At the PBEsol level, Au4 In1 Sb3 (space group Cmmm) (-1.5% equibiaxial strain in (010)) shows a density of states within about 0.2 eV of the Fermi level of 0.451 states/eV per atom, an energy relative to the unstrained cell of 6.096 meV/atom and a mean in-plane stress, positive in tension of -2.966 GPa.

According to r²SCAN+SOC, trititanium aluminide (Ti3Al) (space group Pm-3n) has a density of states within about 0.2 eV of the Fermi level of 1.277 states/eV per atom.

At the PBEsol level, Ge2 Li1 (space group R-3m) (+1% strain applied along the [0001] axis) shows a density of states within about 0.2 eV of the Fermi level of 0.343 states/eV per atom, a mean Fermi velocity of 7.511 10⁵ m/s, an energy relative to the unstrained cell of 0.268 meV/atom and a uniaxial stress, positive in tension of 0.447 GPa.

At the r²SCAN+rVV10 level, Rh2NiCuAl4 (space group Amm2) (on the lattice of Co2NiCuAl4) shows a density of states within about 0.2 eV of the Fermi level of 0.340 states/eV per atom.

According to r2SCAN, Eu1 In1 Zn1 (space group Imm2) (-0.8% equibiaxial strain in (001)) has a density of states within about 0.2 eV of the Fermi level of 1.037 states/eV per atom, a spin polarisation near the Fermi level of 71.79 %, a largest spin moment on one atom of 6.945 μB, an energy relative to the unstrained cell of 0.952 meV/atom and a mean in-plane stress, positive in tension of -0.739 GPa.

According to OFR2, Cr2 Mo3 (space group P4/mmm) (+2.4% strain along the [001] axis, no transverse cell relaxation) has a density of states within about 0.2 eV of the Fermi level of 0.633 states/eV per atom, an energy relative to the unstrained cell of 11.06 meV/atom and a uniaxial stress, positive in tension of 10.78 GPa.

According to TM, antiperovskite Cu4N has a density of states within about 0.2 eV of the Fermi level of 0.336 states/eV per atom.

At the r²SCAN+rVV10 level, Hf1 S1 Te1 (space group R-3m) shows a density of states within about 0.2 eV of the Fermi level of 0.181 states/eV per atom.

At the HSE06 level, Sc4CoCu3 (space group P4/mmm) (-3.6% biaxial strain in the (001) plane, other dimensions held) shows a density of states within about 0.2 eV of the Fermi level of 0.491 states/eV per atom and a spin polarisation near the Fermi level of 0.57 %.

At the HSE06 level, Co1 Ni1 Zr2 (space group Amm2) (-3% strain applied along the [001] axis) shows a density of states within about 0.2 eV of the Fermi level of 0.580 states/eV per atom and a mean Fermi velocity of 5.179 10⁵ m/s.

According to PBEsol, Co1 Nb1 (space group P2/m) has a density of states within about 0.2 eV of the Fermi level of 1.192 states/eV per atom.

According to r2SCAN, Cu1 Pd5 (space group Cmmm) (-0.75% equibiaxial strain in (001)) has a density of states within about 0.2 eV of the Fermi level of 1.294 states/eV per atom, an energy relative to the unstrained cell of 0.902 meV/atom and a mean in-plane stress, positive in tension of -1.181 GPa.

At the OFR2 level, Pd1 Sb3 Sr1 (space group I4mm) shows a density of states within about 0.2 eV of the Fermi level of 0.408 states/eV per atom.

According to PBEsol, CsInCl3 (space group Pm-3m) has a density of states within about 0.2 eV of the Fermi level of 0.178 states/eV per atom.

At the AM05 level, Co3 Ga1 Mg2 (space group R-3m) shows a density of states within about 0.2 eV of the Fermi level of 0.944 states/eV per atom, a spin polarisation near the Fermi level of -54.98 % and a largest spin moment on one atom of 1.310 μB.

At the r2SCAN level, Ba2 Cu1 Pd3 Zn4 (space group C222) (+1% strain applied along the [100] axis) shows a density of states within about 0.2 eV of the Fermi level of 0.416 states/eV per atom, an energy relative to the unstrained cell of 0.196 meV/atom and a uniaxial stress, positive in tension of 0.358 GPa.

At the PBEsol level, Nb8Ru (space group I4/mmm) (+1% uniaxial strain along [100], other dimensions held) shows a density of states within about 0.2 eV of the Fermi level of 0.953 states/eV per atom, an energy relative to the unstrained cell of 1.520 meV/atom and a uniaxial stress, positive in tension of 2.911 GPa.

According to PBEsol, Mn1 Pd3 Ti4 (space group P4/mmm) has a density of states within about 0.2 eV of the Fermi level of 1.036 states/eV per atom, a shear modulus (Hill average) of 54.16 GPa, a Young's modulus (Hill average) of 147.5 GPa, an elastic constant C11 of 261.5 GPa, an elastic constant C12 of 107.8 GPa and an elastic constant C13 of 156.4 GPa.

At the r2SCAN level, Co2 Rh3 (space group Cmmm) shows a density of states within about 0.2 eV of the Fermi level of 0.929 states/eV per atom, a spin polarisation near the Fermi level of -10.27 % and a largest spin moment on one atom of 2.205 μB.

At the r²SCAN+D3(BJ)-ATM level, Al3 Cu1 Mo2 (space group P4/mmm) (-1% equibiaxial strain in (001)) shows a density of states within about 0.2 eV of the Fermi level of 0.494 states/eV per atom, an energy relative to the unstrained cell of 2.297 meV/atom and a mean in-plane stress, positive in tension of -2.672 GPa.

At the PBEsol level, Ca4 In3 Rh1 (space group Pmm2) (remark: doubtful: it relaxed to a cell whose proportions differ from the given one's by over 8%) shows a density of states within about 0.2 eV of the Fermi level of 0.527 states/eV per atom.

At the PBEsol level, Zr3Mo2C2N3 (space group R3m) (at 5 GPa) (remark: doubtful: this method may have relaxed the cell to another structure than the given one) shows a density of states within about 0.2 eV of the Fermi level of 0.477 states/eV per atom.

At the WC level, Fe6 Ga1 Ge1 (space group P4/mmm) shows a density of states within about 0.2 eV of the Fermi level of 0.482 states/eV per atom, a spin polarisation near the Fermi level of -64.82 % and a largest spin moment on one atom of 2.336 μB.

According to r2SCAN, In1 Pb1 Sb1 (space group P6_3mc) (+1.5% equibiaxial strain in (0001)) (remark: doubtful) has a density of states within about 0.2 eV of the Fermi level of 0.361 states/eV per atom.